According to r2SCAN+rVV10, Sb2AsS2 (space group C2/m) has a Sb 5s PDOS per atom integrated over occupied states of 1.8, a centroid of the occupied Sb 5s PDOS (E_VBM = 0) of -8.80 eV, a Sb 5p PDOS per atom integrated over occupied states of 2.6, an As 4s PDOS per atom integrated over occupied states of 1.8, a centroid of the occupied As 4s PDOS (E_VBM = 0) of -10.68 eV and an As 4p PDOS per atom integrated over occupied states of 3.3.
According to r2SCAN+rVV10, Rb2PbNp2Se6 (space group C2/m) has a Np 5f PDOS per atom integrated over occupied states of 3.9, a centroid of the occupied Np 5f PDOS (E_VBM = 0) of -0.83 eV, a Se 4p PDOS per atom integrated over occupied states of 4.6 and a centroid of the occupied Se 4p PDOS (E_VBM = 0) of -1.75 eV.
According to r2SCAN+rVV10, InTe (space group P4/m) has an In 5s PDOS per atom integrated over occupied states of 1.3, an In 5s-band center vs. EF (occupied states) of -5.39 eV, an In 5p PDOS per atom integrated over occupied states of 1.7, a Te 5s PDOS per atom integrated over occupied states of 1.7, a Te 5s-band center vs. EF (occupied states) of -11.63 eV and a Te 5p PDOS per atom integrated over occupied states of 4.2.
At the r2SCAN level, Zr2SiSb3 (space group P-4m2) shows a Sb 5p PDOS per atom integrated over occupied states of 3.4 and a Sb 5p-band center vs. EF (occupied states) of -3.13 eV.
According to r2SCAN, RhIrO4 (space group I41md) has a Rh 4d PDOS per atom integrated over occupied states of 7.1, a Rh 4d-band center vs. EF (occupied states) of -3.45 eV, an Ir 5d PDOS per atom integrated over occupied states of 6.6, an Ir 5d-band center vs. EF (occupied states) of -4.03 eV, an O 2p PDOS per atom integrated over occupied states of 4.8 and an O 2p-band center vs. EF (occupied states) of -5.13 eV.
At the r2SCAN+rVV10 level, InTaOBr2Cl2 (space group C2) shows an In 5s PDOS per atom integrated over occupied states of 1.9, a centroid of the occupied In 5s PDOS (E_VBM = 0) of -2.12 eV, an In 5p PDOS per atom integrated over occupied states of 0.6, a centroid of the occupied In 5p PDOS (E_VBM = 0) of -3.09 eV, a Ta 5d PDOS per atom integrated over occupied states of 2.7 and a centroid of the occupied Ta 5d PDOS (E_VBM = 0) of -4.21 eV.
According to r2SCAN, NbNi15Ge4 (space group P4/mmm) has a Nb 4d PDOS per atom integrated over occupied states of 4.4, a Nb 4d-band center vs. EF (occupied states) of -3.89 eV, a Ni 3d PDOS per atom integrated over occupied states of 8.9, a Ni 3d-band center vs. EF (occupied states) of -2.21 eV, a Ge 4s PDOS per atom integrated over occupied states of 1.5 and a Ge 4s-band center vs. EF (occupied states) of -9.99 eV.
According to r2SCAN, Ti6CuGa2 (space group P-62m) has a Ga 4p PDOS per atom integrated over occupied states of 2.7 and a Ga 4p-band center vs. EF (occupied states) of -2.31 eV.
At the r2SCAN level, KZn4SbO7 (space group P63mc) shows a K 3p PDOS per atom integrated over occupied states of 6.0, a centroid of the occupied K 3p PDOS (E_VBM = 0) of -11.94 eV, a Zn 3d PDOS per atom integrated over occupied states of 9.9, a centroid of the occupied Zn 3d PDOS (E_VBM = 0) of -4.38 eV, a Sb 5s PDOS per atom integrated over occupied states of 0.7 and a centroid of the occupied Sb 5s PDOS (E_VBM = 0) of -8.32 eV.
At the r2SCAN level, CaAuGe2 (space group Cmcm) shows an Au 5d PDOS per atom integrated over occupied states of 9.6, an Au 5d-band center vs. EF (occupied states) of -5.52 eV, a Ge 4s PDOS per atom integrated over occupied states of 1.6, a Ge 4s-band center vs. EF (occupied states) of -8.80 eV, a Ge 4p PDOS per atom integrated over occupied states of 3.2 and a Ge 4p-band center vs. EF (occupied states) of -3.46 eV.
According to r2SCAN, Co3Te4 (space group C2/m) has a Co 3d PDOS per atom integrated over occupied states of 7.9, a Co 3d-band center vs. EF (occupied states) of -1.95 eV, a Te 5s PDOS per atom integrated over occupied states of 1.8, a Te 5s-band center vs. EF (occupied states) of -12.01 eV, a Te 5p PDOS per atom integrated over occupied states of 4.3 and a Te 5p-band center vs. EF (occupied states) of -3.88 eV.
According to r2SCAN, LiSrAs (space group Pnma) has an As 4s PDOS per atom integrated over occupied states of 1.7, a centroid of the occupied As 4s PDOS (E_VBM = 0) of -9.60 eV, an As 4p PDOS per atom integrated over occupied states of 4.9 and a centroid of the occupied As 4p PDOS (E_VBM = 0) of -1.55 eV.
According to r2SCAN+U, Ag2MnF8 (space group P-3m1) has an Ag 4d PDOS per atom integrated over occupied states of 9.3, a centroid of the occupied Ag 4d PDOS (E_VBM = 0) of -1.96 eV, a Mn 3d PDOS per atom integrated over occupied states of 4.6, a centroid of the occupied Mn 3d PDOS (E_VBM = 0) of -4.01 eV, a F 2p PDOS per atom integrated over occupied states of 5.6 and a centroid of the occupied F 2p PDOS (E_VBM = 0) of -2.71 eV.
At the r2SCAN+U level, Ba3Mn2WO9 (space group P-3m1) shows an O 2p PDOS per atom integrated over occupied states of 5.1 and an O 2p-band center vs. EF (occupied states) of -3.28 eV.
According to r2SCAN, Ba2Ni2Zn (space group Immm) has a Ba 5p PDOS per atom integrated over occupied states of 6.0, a Ba 5p-band center vs. EF (occupied states) of -14.03 eV, a Ni 3d PDOS per atom integrated over occupied states of 9.1, a Ni 3d-band center vs. EF (occupied states) of -1.52 eV, a Zn 3d PDOS per atom integrated over occupied states of 10 and a Zn 3d-band center vs. EF (occupied states) of -7.30 eV.
According to r2SCAN, Sc11Al2Ge8 (space group I4/mmm) has a Ge 4p PDOS per atom integrated over occupied states of 3.3 and a Ge 4p-band center vs. EF (occupied states) of -2.60 eV.
According to r2SCAN+U, CoRh2GeO6 (space group R3) has a Co 3d PDOS per atom integrated over occupied states of 7.2, a centroid of the occupied Co 3d PDOS (E_VBM = 0) of -3.05 eV, a Rh 4d PDOS per atom integrated over occupied states of 7.3, a centroid of the occupied Rh 4d PDOS (E_VBM = 0) of -2.19 eV, a Ge 4s PDOS per atom integrated over occupied states of 0.7 and a centroid of the occupied Ge 4s PDOS (E_VBM = 0) of -8.28 eV.
At the r2SCAN level, Ni2RuPdAl4 (space group R-3m) shows a Ni 3d PDOS per atom integrated over occupied states of 8.9, a Ni 3d-band center vs. EF (occupied states) of -2.19 eV, a Ru 4d PDOS per atom integrated over occupied states of 7.7, a Ru 4d-band center vs. EF (occupied states) of -2.72 eV, a Pd 4d PDOS per atom integrated over occupied states of 9.4 and a Pd 4d-band center vs. EF (occupied states) of -4.41 eV.
At the r2SCAN+rVV10 level, C11H12N4O7S (space group P1) shows a N 2p PDOS per atom integrated over occupied states of 2.6, a centroid of the occupied N 2p PDOS (E_VBM = 0) of -6.38 eV, a S 3p PDOS per atom integrated over occupied states of 1.7 and a centroid of the occupied S 3p PDOS (E_VBM = 0) of -6.34 eV.
According to r2SCAN, Pb4Ti2Ta2O13 (space group Imm2) has a Pb 6s PDOS per atom integrated over occupied states of 1.8, a centroid of the occupied Pb 6s PDOS (E_VBM = 0) of -5.48 eV, a Pb 6p PDOS per atom integrated over occupied states of 0.9, a centroid of the occupied Pb 6p PDOS (E_VBM = 0) of -3.05 eV, a Ti 3d PDOS per atom integrated over occupied states of 1.9 and a centroid of the occupied Ti 3d PDOS (E_VBM = 0) of -2.89 eV.
According to r2SCAN, Pu2Ti2O5Se2 (space group I4/mmm) has a Pu 6d PDOS per atom integrated over occupied states of 1.5, a Pu 6d-band center vs. EF (occupied states) of -4.14 eV, a Pu 5f PDOS per atom integrated over occupied states of 5.2, a Pu 5f-band center vs. EF (occupied states) of -1.10 eV, a Ti 3d PDOS per atom integrated over occupied states of 2.0 and a Ti 3d-band center vs. EF (occupied states) of -5.65 eV.
At the r2SCAN+rVV10 level, C5H6F6O2 (space group P1) shows a F 2p PDOS per atom integrated over occupied states of 5.3 and a centroid of the occupied F 2p PDOS (E_VBM = 0) of -4.92 eV.
At the r2SCAN level, Li8GeO6 (space group P63cm) shows a Ge 4s PDOS per atom integrated over occupied states of 0.5, a centroid of the occupied Ge 4s PDOS (E_VBM = 0) of -6.92 eV, a Ge 4p PDOS per atom integrated over occupied states of 1.0, a centroid of the occupied Ge 4p PDOS (E_VBM = 0) of -4.19 eV, an O 2p PDOS per atom integrated over occupied states of 5.3 and a centroid of the occupied O 2p PDOS (E_VBM = 0) of -1.84 eV.
According to r2SCAN, CeTh2N4 (space group Pbam) has a Ce 5d PDOS per atom integrated over occupied states of 1.7, a centroid of the occupied Ce 5d PDOS (E_VBM = 0) of -2.39 eV, a Ce 4f PDOS per atom integrated over occupied states of 1.0, a centroid of the occupied Ce 4f PDOS (E_VBM = 0) of -0.99 eV, a Th 6d PDOS per atom integrated over occupied states of 1.8 and a centroid of the occupied Th 6d PDOS (E_VBM = 0) of -2.50 eV.